First-principles data

## beta-Si3N4 (space group P63/m, No. 176), interstitial Rh, q = -2, S = 1/2, approximately C_3h symmetry
DD-PBE0 on HSE06 geometries results
remark: this charge is never the stable one
spin population summed over all N atoms: 0.49 electrons
spin population summed over all Rh atoms: 0.26 electrons
spin population summed over all Si atoms: 0.25 electrons